Computed values

- tetragonal Ag1 In2 La1 Zn1 (I4̄m2): PBEsol+D3(BJ) heat of formation -0.3 eV per atom
- orthorhombic Al3 Ga1 W4 Zr4 (Amm2): PET-OMAD-S (machine-learned potential) mean atomic volume 18 Å³ per atom